Relaxed structures from a DFT study of K on Zr's site in HfZrO4 (P21)

They can include metastable forms and reference structures, such as a clean host or a free molecule. Learned potentials proposed many of the starting structures, and made any amorphous part.

A periodic cell (Hf16KO64Zr15, net moment 1 μB), relaxed in HSE06:
96
Lattice="-0.0046 0 10.5321 10.0993 0 5.2652 -0.0023 10.1551 5.266" pbc="T T T"
O 2.288 0.456 1.815
K 1.322 2.572 2.813
O 5.236 1.29 3.893
O 0.189 6.397 3.856
O 0.034 1.158 4.075
O 2.813 0.837 4.481
O 7.902 0.766 4.528
O 2.85 5.773 4.507
Hf 3.91 2.421 5.307
Hf 1.134 0.033 5.441
Hf 1.155 5.129 5.464
O 2.173 3.285 5.827
O 7.16 3.207 5.945
O 2.129 8.206 5.92
O 4.899 1.191 6.514
O 9.852 1.22 6.475
O 4.835 6.291 6.48
O 4.886 3.751 6.793
O 2.223 0.784 7.123
O 7.239 0.711 7.181
O 2.165 5.765 7.231
O 7.19 5.76 7.189
Zr 1.187 7.63 7.732
Zr 6.295 2.494 7.772
Zr 1.157 2.559 7.758
Zr 6.244 7.576 7.763
Zr 8.963 0.053 8.08
Zr 3.849 5.058 8.115
Zr 8.937 5.066 8.087
Zr 3.88 10.122 8.076
O 2.894 3.218 8.574
O 7.913 3.281 8.611
O 2.894 8.309 8.617
O 7.916 8.365 8.611
O 5.186 1.21 9.063
O 5.211 6.316 9.137
O 0.134 6.368 9.131
O 0.198 1.309 9.161
O 0.242 3.82 9.35
O 0.217 8.855 9.311
O 5.249 8.866 9.343
O 5.225 3.761 9.433
O 10.076 3.97 9.522
O 2.823 0.691 9.754
O 7.769 0.815 9.785
O 2.815 5.82 9.845
O 7.87 5.892 9.808
Hf 3.933 2.343 10.232
Hf 8.921 2.539 10.412
Hf 3.854 7.61 10.357
Hf 8.934 7.622 10.358
Hf 6.261 5.083 10.725
Hf 1.022 5.223 10.7
Hf 6.276 10.135 10.694
O 2.243 3.404 11.091
O 7.298 3.321 11.296
O 2.21 8.392 11.258
O 7.267 8.372 11.254
O 4.929 1.276 11.713
O 4.864 6.382 11.75
O 9.899 1.308 11.843
O 9.89 6.363 11.763
O 4.891 8.865 11.944
O 9.954 3.83 12.047
O 9.917 8.876 11.956
O 3.13 3.316 12.077
O 5.149 3.957 12.168
O 7.252 0.728 12.445
O 2.139 5.783 12.446
O 7.255 5.881 12.456
Zr 1.157 7.652 13.008
Zr 6.272 7.664 13.008
Zr 6.308 2.483 13.05
Zr 8.893 5.095 13.345
Zr 3.938 5.262 13.297
Zr 3.833 10.07 13.291
Zr 8.941 0.032 13.368
O 2.906 8.26 13.85
O 7.909 8.405 13.912
O 7.878 3.339 13.957
O 5.285 6.363 14.404
O 0.186 8.913 14.572
O 5.212 8.873 14.608
O 4.833 3.818 14.669
O 7.882 5.833 15.122
Hf 8.893 7.657 15.622
Hf 8.975 2.567 15.714
Hf 3.862 7.582 15.66
Hf 6.199 5.023 15.997
Hf 6.236 10.106 15.972
Hf 1.13 10.151 16.03
O 7.229 8.345 16.537
O 9.882 6.47 17.041
O 9.785 3.959 17.086
O 4.855 8.835 17.23
O 9.913 8.947 17.196

A periodic cell (Hf16KO64Zr15, charge -1), relaxed in HSE06:
96
Lattice="-0.0046 0 10.5321 10.0993 0 5.2652 -0.0023 10.1551 5.266" pbc="T T T"
O 2.269 0.394 1.834
K 1.453 2.602 2.78
O 5.234 1.297 3.922
O 0.18 6.403 3.854
O 0.07 1.173 4.042
O 0.005 3.97 4.221
O 2.82 0.827 4.484
O 7.883 0.77 4.509
O 2.836 5.781 4.487
Hf 3.892 2.413 5.345
Hf 1.136 0.03 5.431
Hf 1.159 5.133 5.45
O 2.155 3.281 5.824
O 7.136 3.185 5.943
O 2.124 8.184 5.908
O 4.897 1.19 6.546
O 9.838 1.208 6.468
O 4.828 6.293 6.471
O 4.899 3.752 6.845
O 2.226 0.789 7.114
O 7.239 0.711 7.186
O 2.173 5.758 7.226
O 7.183 5.765 7.184
Zr 1.199 7.627 7.729
Zr 6.237 7.58 7.747
Zr 6.289 2.483 7.808
Zr 1.144 2.561 7.753
Zr 8.973 0.053 8.08
Zr 3.854 5.069 8.13
Zr 8.934 5.077 8.079
Zr 3.89 10.127 8.071
O 2.891 3.213 8.535
O 7.906 3.289 8.613
O 2.908 8.296 8.61
O 7.917 8.343 8.605
O 5.176 1.218 9.1
O 5.216 6.327 9.13
O 0.144 6.359 9.132
O 0.186 1.306 9.153
O 0.227 3.816 9.33
O 0.212 8.854 9.313
O 5.251 8.878 9.337
O 5.19 3.773 9.505
O 2.799 0.667 9.757
O 7.786 0.808 9.779
O 2.812 5.824 9.844
O 7.877 5.872 9.822
Hf 3.827 2.385 10.258
Hf 8.951 2.541 10.385
Hf 3.862 7.608 10.355
Hf 8.922 7.608 10.367
Hf 1.048 5.178 10.707
Hf 6.27 10.144 10.704
Hf 6.281 5.04 10.771
O 2.092 3.32 11.077
O 2.207 8.393 11.244
O 7.262 8.391 11.243
O 7.325 3.274 11.275
O 4.905 1.312 11.734
O 4.858 6.365 11.739
O 9.899 1.304 11.83
O 9.915 6.363 11.757
O 3.26 3.516 11.904
O 4.883 8.86 11.945
O 9.947 3.83 12.027
O 9.912 8.863 11.961
O 7.246 0.682 12.433
O 5.379 4.051 12.391
O 2.117 5.813 12.446
O 7.316 5.939 12.439
Zr 1.154 7.646 12.997
Zr 6.27 7.655 13.01
Zr 6.334 2.457 13.084
Zr 8.908 5.101 13.348
Zr 3.925 5.214 13.261
Zr 3.837 10.081 13.31
Zr 8.937 0.018 13.363
O 2.893 8.277 13.846
O 7.911 8.401 13.904
O 7.896 3.345 13.963
O 5.279 6.351 14.386
O 0.168 8.912 14.58
O 5.21 8.874 14.603
O 4.771 3.833 14.767
O 7.871 5.828 15.118
Hf 3.858 7.57 15.635
Hf 8.884 7.644 15.621
Hf 8.967 2.57 15.717
Hf 6.183 5.01 15.994
Hf 1.119 10.144 16.03
Hf 6.215 10.138 15.967
O 7.219 8.347 16.518
O 9.879 6.461 17.034
O 9.722 3.963 17.077
O 4.848 8.848 17.215
O 9.912 8.943 17.194

A periodic cell (Hf16KO64Zr15, charge -3), relaxed in HSE06:
96
Lattice="-0.0046 0 10.5321 10.0993 0 5.2652 -0.0023 10.1551 5.266" pbc="T T T"
O 2.166 0.284 1.895
K 1.232 2.519 2.526
O 3.156 3.378 3.429
O 0.196 6.385 3.836
O 5.241 1.292 3.885
O 0.035 1.156 4.039
O 0.003 3.934 4.205
O 7.87 0.728 4.531
O 2.847 0.752 4.551
O 2.871 5.817 4.568
Hf 3.903 2.576 5.082
Hf 1.135 0.042 5.43
Hf 6.215 0.015 5.446
Hf 1.169 5.082 5.433
O 2.164 3.254 5.94
O 2.108 8.179 5.884
O 7.203 3.218 5.973
O 9.78 1.148 6.409
O 4.846 1.264 6.499
O 4.864 6.349 6.472
O 4.87 3.825 6.665
O 2.146 0.708 7.191
O 7.188 0.691 7.205
O 2.158 5.759 7.21
O 7.229 5.795 7.208
Zr 6.226 2.531 7.731
Zr 1.187 2.56 7.75
Zr 1.196 7.629 7.717
Zr 6.234 7.618 7.734
Zr 3.847 0.028 8.072
Zr 8.934 0.024 8.069
Zr 3.864 5.091 8.065
Zr 8.956 5.053 8.055
Zr 3.846 10.14 8.087
O 2.943 3.23 8.525
O 7.904 3.242 8.595
O 2.92 8.261 8.591
O 7.917 8.346 8.594
O 0.176 1.291 9.138
O 5.205 1.274 9.122
O 0.169 6.351 9.103
O 5.237 6.354 9.106
O 0.249 3.815 9.286
O 5.252 3.83 9.323
O 0.211 8.851 9.305
O 5.236 8.89 9.334
O 7.797 0.748 9.812
O 2.824 0.764 9.832
O 2.858 5.85 9.794
O 7.888 5.856 9.818
Hf 8.915 2.529 10.377
Hf 3.876 2.569 10.361
Hf 3.86 7.609 10.363
Hf 8.919 7.612 10.353
Hf 6.181 0.009 10.711
Hf 1.172 5.081 10.718
Hf 6.24 5.088 10.705
O 2.324 3.471 11.093
O 2.18 8.372 11.218
O 7.228 8.351 11.229
O 7.253 3.297 11.262
O 9.897 6.329 11.729
O 4.899 6.371 11.709
O 4.821 1.289 11.768
O 9.874 1.305 11.82
O 4.933 3.835 11.949
O 9.883 8.83 11.944
O 9.941 3.813 11.993
O 4.854 8.895 11.957
O 7.19 0.715 12.455
O 7.238 5.814 12.469
O 2.19 5.87 12.452
Zr 6.239 2.565 13.031
Zr 6.228 7.636 12.995
Zr 1.165 7.662 12.978
Zr 3.865 5.076 13.338
Zr 8.939 5.073 13.326
Zr 8.899 0.046 13.351
O 7.979 3.239 13.869
O 7.918 8.338 13.874
O 2.871 8.362 13.865
O 5.234 6.375 14.384
O 5.417 3.837 14.591
O 0.154 8.906 14.568
O 5.221 8.904 14.586
O 7.923 5.813 15.102
Hf 3.859 7.603 15.615
Hf 8.926 7.624 15.617
Hf 8.958 2.559 15.66
Hf 6.252 5.079 15.985
Hf 1.135 10.132 15.991
O 7.22 8.339 16.493
O 9.736 3.95 17.029
O 9.928 6.431 17.02
O 4.843 8.872 17.208
O 9.891 8.937 17.188

A periodic cell (Hf16KO64Zr15, charge -2, net moment 1 μB), relaxed in HSE06:
96
Lattice="-0.0046 0 10.5321 10.0993 0 5.2652 -0.0023 10.1551 5.266" pbc="T T T"
O 2.178 0.297 1.899
K 1.297 2.555 2.574
O 0.201 6.395 3.843
O 5.263 1.276 3.914
O 0.051 1.175 4.041
O 0.01 3.948 4.202
O 7.893 0.721 4.541
O 2.883 5.768 4.531
O 2.852 0.742 4.563
Hf 3.898 2.493 5.207
Hf 1.126 0.041 5.433
Hf 6.236 0.003 5.442
Hf 1.161 5.108 5.434
O 2.152 3.248 5.883
O 2.105 8.171 5.881
O 7.168 3.22 5.95
O 9.806 1.181 6.431
O 4.857 1.24 6.523
O 4.858 6.333 6.466
O 4.865 3.802 6.692
O 2.158 0.723 7.184
O 7.203 0.698 7.201
O 2.158 5.758 7.202
O 7.215 5.783 7.19
Zr 1.188 7.634 7.719
Zr 6.234 7.617 7.732
Zr 6.24 2.521 7.758
Zr 1.169 2.559 7.752
Zr 3.842 0.002 8.085
Zr 8.951 0.044 8.072
Zr 3.858 5.092 8.074
Zr 8.959 5.06 8.057
Zr 3.857 10.14 8.087
O 2.925 3.232 8.516
O 7.909 3.252 8.59
O 2.917 8.266 8.589
O 7.918 8.346 8.591
O 0.172 1.303 9.138
O 5.201 1.264 9.121
O 0.155 6.352 9.101
O 5.235 6.351 9.111
O 0.217 3.815 9.285
O 5.246 3.821 9.327
O 0.212 8.857 9.305
O 5.241 8.883 9.329
O 2.822 0.753 9.827
O 7.799 0.764 9.81
O 2.849 5.853 9.799
O 7.892 5.86 9.807
Hf 3.852 7.622 10.349
Hf 8.925 7.621 10.348
Hf 8.921 2.538 10.377
Hf 3.865 2.562 10.354
Hf 6.187 0.004 10.706
Hf 1.156 5.074 10.706
Hf 6.245 5.089 10.694
O 2.315 3.461 11.089
O 7.232 8.347 11.226
O 2.179 8.371 11.228
O 7.251 3.298 11.259
O 9.886 6.341 11.735
O 4.878 6.38 11.718
O 4.823 1.292 11.763
O 9.871 1.307 11.823
O 4.937 3.866 11.944
O 9.885 8.847 11.94
O 9.937 3.821 11.994
O 4.864 8.895 11.956
O 7.184 0.723 12.457
O 2.175 5.841 12.459
O 7.224 5.826 12.459
Zr 6.214 2.547 13.013
Zr 1.151 7.669 12.978
Zr 6.252 7.66 12.995
Zr 8.916 5.08 13.327
Zr 3.903 5.194 13.263
Zr 8.898 0.047 13.351
O 3.356 3.254 13.874
O 7.905 3.274 13.894
O 2.88 8.325 13.859
O 7.923 8.357 13.879
O 5.243 6.375 14.37
O 5.237 3.81 14.589
O 0.164 8.917 14.561
O 5.216 8.893 14.595
O 7.9 5.823 15.101
Hf 3.853 7.591 15.624
Hf 8.922 7.628 15.617
Hf 8.952 2.56 15.671
Hf 6.247 5.069 15.998
Hf 1.134 10.145 16.003
O 7.22 8.345 16.497
O 9.733 3.945 17.039
O 9.926 6.431 17.021
O 4.841 8.867 17.209
O 9.889 8.94 17.185

A periodic cell (Hf16KO64Zr15, charge +3), relaxed in DD-RSH-CAM with forces of up to 0.12 eV/Å left:
96
Lattice="-0.0046 0 10.5321 10.0993 0 5.2652 -0.0023 10.1551 5.266" pbc="T T T"
K 1.777 2.162 2.557
O 0.312 3.967 2.783
O 0.028 1.154 3.941
O 3.849 3.509 3.856
O 0.149 6.413 3.874
O 5.208 1.241 3.997
O 0.091 3.869 4.186
O 7.857 0.645 4.446
O 2.739 0.71 4.358
Hf 3.659 2.175 5.484
Hf 1.202 5.199 5.469
O 2.132 3.394 5.932
O 7.389 3.38 6.084
O 2.26 8.641 6.068
O 9.919 1.314 6.334
O 4.882 6.287 6.391
O 4.943 1.17 6.621
O 4.917 3.721 6.672
O 2.37 1.011 6.92
O 2.264 9.843 6.851
O 7.321 0.824 7.096
O 7.209 5.854 7.116
O 2.262 5.995 7.064
Zr 1.135 2.578 7.718
Zr 6.236 7.581 7.717
Zr 6.268 2.519 7.807
Zr 1.129 7.653 7.795
Zr 8.939 0.026 8.022
Zr 3.882 5.104 7.995
Zr 8.808 5.188 8.163
Zr 4.027 10.013 8.163
O 2.777 3.404 8.548
O 7.899 8.29 8.585
O 7.865 3.364 8.69
O 2.907 8.284 8.656
O 0.058 1.265 8.956
O 0.155 6.312 9.064
O 5.221 6.323 9.059
O 5.151 1.259 9.152
O 5.188 3.809 9.298
O 0.185 8.818 9.309
O 5.252 8.851 9.339
O 0.028 3.786 9.517
O 7.737 0.805 9.735
O 2.673 0.912 9.695
O 2.835 5.887 9.704
O 7.859 5.886 9.841
Hf 8.843 2.433 10.348
Hf 3.808 2.601 10.306
Hf 3.827 7.6 10.377
Hf 8.921 7.641 10.385
Hf 0.978 0.097 10.477
Hf 1.271 5.103 10.61
Hf 6.221 5.031 10.675
Hf 1.076 10.127 10.651
Hf 6.237 10.118 10.742
O 2.281 3.501 11.172
O 7.194 3.24 11.267
O 7.253 8.38 11.265
O 2.226 8.476 11.29
O 9.882 1.222 11.739
O 4.914 6.343 11.676
O 9.931 6.395 11.749
O 4.689 1.25 11.797
O 4.84 3.827 11.924
O 9.912 8.907 11.894
O 9.902 3.818 11.998
O 4.878 8.855 11.985
O 2.285 6.01 12.292
O 7.127 0.716 12.409
O 7.233 5.809 12.426
Zr 6.147 2.494 12.934
Zr 1.173 7.602 12.986
Zr 6.299 7.613 12.981
Zr 3.884 5.259 13.169
Zr 8.855 5.043 13.346
Zr 3.847 10.133 13.365
O 7.75 3.294 13.908
O 7.921 8.386 13.88
O 2.76 8.459 13.966
O 5.168 6.385 14.319
O 5.246 3.792 14.445
O 0.102 8.91 14.528
O 5.186 8.888 14.59
O 2.75 5.969 14.941
O 7.819 5.868 15.037
Hf 8.762 2.378 15.537
Hf 3.934 7.569 15.577
Hf 8.884 7.559 15.619
Hf 6.271 5.023 16.008
Hf 6.157 10.152 15.951
O 7.266 8.413 16.502
O 9.895 6.186 16.982
O 4.877 8.817 17.205
O 9.914 8.811 17.173
Zr 8.814 10.075 18.476

A periodic cell (Hf16KO64Zr15, charge +2, net moment 1 μB), relaxed in DD-RSH-CAM with forces of up to 0.24 eV/Å left:
96
Lattice="-0.0046 0 10.5321 10.0993 0 5.2652 -0.0023 10.1551 5.266" pbc="T T T"
K 1.516 2.357 2.193
O 2.706 3.608 3.788
O 0.104 6.23 3.817
O 5.212 1.274 3.947
O 0.038 1.249 3.992
O 1.309 3.833 3.998
O 2.794 0.845 4.479
O 7.854 0.752 4.514
Hf 3.871 2.522 5.266
Hf 1.133 0.031 5.423
Hf 6.254 0 5.484
Hf 1.284 5.176 5.551
O 7.253 3.269 6.003
O 2.188 8.373 5.964
O 9.835 1.157 6.341
O 2.376 3.475 6.386
O 4.892 6.309 6.454
O 4.898 1.281 6.553
O 4.942 3.798 6.775
O 2.212 0.855 7.128
O 7.26 5.804 7.14
O 7.253 0.76 7.194
O 2.254 5.974 7.19
O 2.068 10.096 7.183
Zr 1.017 2.539 7.652
Zr 6.32 2.535 7.747
Zr 1.189 7.751 7.746
Zr 6.246 7.569 7.762
Zr 8.927 5.078 7.896
Zr 8.986 0.049 8.017
Zr 3.817 -0.001 8.086
Zr 3.88 5.144 8.057
Zr 3.942 10.037 8.211
O 8.144 3.284 8.649
O 7.885 8.334 8.621
O 2.918 8.293 8.707
O 2.658 3.323 8.973
O 0.143 1.247 9.079
O 5.235 1.264 9.142
O 0.127 3.84 9.136
O 5.212 6.334 9.102
O 0.157 6.393 9.089
O 5.234 3.797 9.32
O 0.194 8.902 9.305
O 5.23 8.88 9.382
O 7.783 0.705 9.808
O 7.831 5.807 9.774
O 2.842 5.856 9.774
O 2.842 0.763 9.873
Hf 4.103 2.414 10.401
Hf 8.761 2.362 10.412
O 2.283 3.386 10.37
Hf 8.871 7.537 10.363
Hf 3.83 7.581 10.423
Hf 1.063 5.202 10.572
Hf 6.222 5.077 10.693
O 7.06 3.209 11.233
O 7.221 8.344 11.245
O 2.188 8.402 11.284
O 9.862 3.8 11.716
O 9.868 1.265 11.807
O 4.867 6.322 11.751
O 9.936 6.353 11.759
O 4.798 1.176 11.851
O 9.858 8.839 11.904
O 4.683 3.724 12.044
O 4.87 8.893 12.005
O 7.209 0.758 12.448
O 2.177 5.797 12.359
O 7.218 5.812 12.408
Zr 1.164 7.598 12.993
Zr 6.252 7.642 13
Zr 6.18 2.525 13.082
Zr 8.883 5.112 13.289
Zr 3.845 5.194 13.358
O 7.839 3.324 13.871
O 2.817 8.423 13.897
O 7.912 8.379 13.871
O 5.232 6.367 14.382
O 5.107 3.804 14.643
O 0.131 8.804 14.565
O 5.214 8.896 14.616
O 7.892 5.845 15.044
O 2.807 6.033 15.042
Hf 8.944 2.547 15.617
Hf 3.917 7.639 15.641
Hf 8.893 7.662 15.591
Hf 1.063 10.098 15.848
Hf 6.236 5.041 15.944
Hf 6.202 10.079 16.024
O 7.242 8.359 16.539
O 9.865 3.933 16.956
O 9.91 6.442 16.972
O 9.918 8.922 17.205
O 4.882 8.82 17.277
Zr 8.849 10.12 18.608

A periodic cell (Hf16KO64Zr15, charge +1), relaxed in DD-RSH-CAM with forces of up to 0.28 eV/Å left:
96
Lattice="-0.0046 0 10.5321 10.0993 0 5.2652 -0.0023 10.1551 5.266" pbc="T T T"
K 1.433 2.549 2.749
O 0.174 6.396 3.854
O 0.045 1.132 4.014
O 5.264 1.27 3.958
O 0.02 3.944 4.215
O 2.787 0.849 4.325
O 7.9 0.755 4.513
Hf 1.135 0.027 5.431
Hf 3.875 2.387 5.357
Hf 1.159 5.13 5.442
Hf 6.304 0.003 5.476
O 2.182 3.33 5.839
O 7.134 3.178 5.976
O 2.288 8.611 6.098
O 9.897 1.233 6.442
O 4.887 6.27 6.446
O 4.915 1.187 6.554
O 4.897 3.746 6.854
O 2.288 9.821 6.889
O 2.296 0.872 7.026
O 7.271 0.74 7.186
O 7.224 5.761 7.161
O 2.24 5.925 7.155
Zr 1.151 2.571 7.731
Zr 6.271 2.487 7.833
Zr 6.283 7.511 7.751
Zr 1.152 7.639 7.817
Zr 8.953 0.023 8.069
Zr 3.842 5.09 8.108
Zr 8.95 5.05 8.086
Zr 4.039 10.026 8.182
O 2.855 3.288 8.543
O 7.888 3.307 8.633
O 7.897 8.352 8.613
O 2.917 8.274 8.687
O 5.129 1.207 9.114
O 0.116 1.304 9.071
O 0.139 6.34 9.117
O 5.2 6.324 9.118
O 0.195 3.8 9.334
O 0.216 8.826 9.336
O 5.245 8.878 9.376
O 5.195 3.765 9.497
O 2.694 0.773 9.74
O 7.753 0.822 9.77
O 2.794 5.82 9.835
O 7.862 5.88 9.804
Hf 3.813 2.42 10.246
Hf 8.932 2.525 10.367
Hf 3.845 7.567 10.396
Hf 8.894 7.581 10.379
Hf 0.958 0.06 10.56
Hf 1.046 5.154 10.7
Hf 6.285 5.021 10.765
O 2.081 3.309 11.096
O 7.338 3.277 11.307
O 2.249 8.441 11.311
O 7.266 8.4 11.265
O 4.807 1.267 11.78
O 9.914 1.302 11.792
O 4.875 6.347 11.752
O 9.961 6.389 11.752
O 3.245 3.512 11.913
O 9.928 8.868 11.935
O 9.969 3.85 12.036
O 4.894 8.854 11.997
O 7.209 0.72 12.43
O 5.363 4.047 12.38
O 2.15 5.841 12.432
O 7.338 5.947 12.415
Zr 1.166 7.624 12.994
Zr 6.293 7.644 13.004
Zr 6.304 2.48 13.094
Zr 8.895 5.084 13.342
Zr 3.923 5.204 13.26
Zr 3.818 10.076 13.312
O 7.923 8.404 13.907
O 7.836 3.379 13.997
O 2.826 8.356 13.972
O 5.264 6.363 14.383
O 0.123 8.892 14.569
O 5.223 8.87 14.62
O 4.744 3.815 14.766
O 2.815 5.888 15.027
O 7.86 5.842 15.105
Hf 3.988 7.544 15.613
Hf 8.869 7.621 15.638
Hf 8.93 2.585 15.714
Hf 6.206 4.965 15.991
Hf 6.205 10.149 15.98
O 7.253 8.387 16.536
O 9.91 6.456 17.022
O 9.717 3.96 17.076
O 9.942 8.945 17.207
O 4.901 8.802 17.25
Zr 8.869 10.151 18.568

A periodic cell (Hf16KO64Zr15, net moment 1 μB), relaxed in DD-RSH-CAM with forces of up to 0.23 eV/Å left:
96
Lattice="-0.0046 0 10.5321 10.0993 0 5.2652 -0.0023 10.1551 5.266" pbc="T T T"
O 2.329 0.5 1.774
K 1.304 2.564 2.809
O 0.171 6.387 3.843
O 5.222 1.299 3.864
O 0.021 1.137 4.069
O 2.803 0.845 4.465
O 2.834 5.794 4.499
Hf 3.905 2.41 5.314
Hf 1.139 0.021 5.44
Hf 1.159 5.119 5.468
O 2.182 3.299 5.835
O 2.142 8.224 5.943
O 7.168 3.218 5.96
O 4.917 1.179 6.489
O 9.857 1.206 6.463
O 4.843 6.287 6.474
O 4.896 3.741 6.814
O 2.246 0.808 7.097
O 7.256 0.725 7.165
O 2.18 5.777 7.223
O 7.201 5.777 7.185
Zr 1.19 7.614 7.743
Zr 1.156 2.549 7.763
Zr 6.305 2.48 7.769
Zr 6.244 7.571 7.772
Zr 8.958 0.04 8.072
Zr 3.847 5.048 8.116
Zr 8.925 5.055 8.093
Zr 3.875 10.121 8.074
O 2.879 3.231 8.579
O 7.9 3.294 8.62
O 2.875 8.336 8.63
O 7.897 8.38 8.628
O 5.162 1.204 9.028
O 0.187 1.297 9.149
O 5.196 6.314 9.13
O 0.118 6.352 9.123
O 0.206 8.836 9.329
O 0.231 3.807 9.362
O 5.238 8.865 9.355
O 5.209 3.755 9.458
O 10.064 3.965 9.535
O 2.805 0.688 9.719
O 7.745 0.846 9.762
O 2.798 5.837 9.832
O 7.853 5.899 9.805
Hf 3.927 2.311 10.208
Hf 8.916 2.526 10.412
Hf 3.851 7.603 10.358
Hf 8.927 7.606 10.363
Hf 6.256 5.066 10.743
Hf 1.016 5.22 10.695
Hf 6.285 10.127 10.683
O 2.25 3.398 11.086
O 7.319 3.339 11.308
O 2.232 8.406 11.279
O 7.287 8.393 11.271
O 4.959 1.28 11.681
O 4.871 6.378 11.748
O 9.915 1.305 11.833
O 9.904 6.359 11.756
O 3.112 3.298 12.046
O 4.909 8.856 11.956
O 9.937 8.87 11.98
O 9.969 3.829 12.063
O 5.172 3.97 12.218
O 7.28 0.744 12.424
O 2.153 5.782 12.437
O 7.274 5.906 12.451
Zr 6.318 2.479 13.038
Zr 1.162 7.634 13.016
Zr 6.278 7.661 13.011
Zr 8.885 5.082 13.341
Zr 3.955 5.264 13.304
Zr 3.824 10.052 13.27
Zr 8.94 0.022 13.366
O 2.891 8.272 13.863
O 7.89 8.428 13.93
O 7.865 3.354 13.969
O 5.274 6.37 14.397
O 0.17 8.899 14.589
O 5.199 8.872 14.618
O 4.81 3.837 14.709
O 7.885 0.784 15.044
O 7.868 5.846 15.116
Hf 8.885 7.644 15.626
Hf 8.969 2.559 15.715
Hf 3.857 7.58 15.666
Hf 6.199 5.017 16.004
Hf 1.137 10.136 16.029
Hf 6.248 10.094 15.968
O 7.245 8.36 16.554
O 9.898 6.473 17.028
O 9.784 3.964 17.089
O 4.87 8.834 17.245
O 9.935 8.944 17.218

A periodic cell (Hf16KO64Zr15, charge -1), relaxed in DD-RSH-CAM with forces of up to 0.34 eV/Å left:
96
Lattice="-0.0046 0 10.5321 10.0993 0 5.2652 -0.0023 10.1551 5.266" pbc="T T T"
O 2.297 0.422 1.808
K 1.429 2.591 2.759
O 0.162 6.394 3.836
O 5.219 1.298 3.903
O 0.053 1.153 4.032
O 2.808 0.841 4.473
Hf 3.887 2.402 5.347
Hf 1.14 0.02 5.428
Hf 1.164 5.119 5.45
O 2.171 3.296 5.837
O 2.137 8.195 5.924
O 7.148 3.199 5.96
O 4.912 1.181 6.53
O 9.841 1.19 6.452
O 4.842 6.289 6.457
O 4.913 3.745 6.865
O 2.25 0.813 7.095
O 7.256 0.726 7.172
O 2.192 5.776 7.211
O 7.199 5.786 7.175
Zr 1.204 7.61 7.736
Zr 1.149 2.547 7.76
Zr 6.297 2.468 7.809
Zr 6.24 7.574 7.753
Zr 8.968 0.036 8.074
Zr 3.851 5.059 8.127
Zr 8.926 5.064 8.079
Zr 3.883 10.122 8.071
O 2.877 3.232 8.544
O 7.888 3.308 8.627
O 2.887 8.323 8.624
O 7.896 8.365 8.621
O 5.155 1.218 9.081
O 0.168 1.296 9.136
O 0.129 6.341 9.117
O 5.197 6.33 9.11
O 0.216 3.803 9.343
O 0.197 8.836 9.333
O 5.234 8.876 9.357
O 5.176 3.773 9.526
O 10.094 3.96 9.497
O 2.777 0.683 9.733
O 7.762 0.834 9.757
O 2.795 5.843 9.825
O 7.859 5.886 9.812
Hf 3.82 2.377 10.259
Hf 8.946 2.526 10.386
Hf 3.855 7.6 10.357
Hf 8.917 7.594 10.372
Hf 1.05 5.17 10.7
Hf 6.275 10.134 10.7
Hf 6.284 5.027 10.778
O 2.106 3.331 11.08
O 7.35 3.296 11.294
O 2.225 8.411 11.261
O 7.28 8.407 11.26
O 4.926 1.311 11.716
O 4.865 6.356 11.73
O 9.928 6.354 11.743
O 9.917 1.298 11.816
O 3.269 3.514 11.909
O 9.968 3.827 12.045
O 4.901 8.851 11.967
O 9.933 8.853 11.985
O 7.272 0.704 12.413
O 5.394 4.047 12.412
O 2.137 5.827 12.43
O 7.33 5.953 12.431
Zr 1.159 7.63 13.001
Zr 6.273 7.646 13.016
Zr 6.343 2.444 13.084
Zr 8.902 5.084 13.342
Zr 3.932 5.207 13.26
Zr 3.832 10.073 13.303
Zr 8.934 0.006 13.361
O 2.873 8.298 13.861
O 7.892 8.419 13.918
O 7.881 3.358 13.975
O 5.264 6.357 14.371
O 0.151 8.9 14.598
O 5.194 8.875 14.621
O 4.759 3.841 14.789
O 7.856 0.792 15.021
O 2.82 5.794 15.005
O 7.856 5.841 15.106
Hf 3.854 7.562 15.637
Hf 8.877 7.628 15.624
Hf 8.96 2.561 15.719
Hf 6.187 5.002 15.996
Hf 1.128 10.128 16.028
Hf 6.22 10.132 15.964
O 7.236 8.364 16.532
O 9.897 6.458 17.017
O 9.725 3.961 17.084
O 4.866 8.847 17.237
O 9.934 8.94 17.219
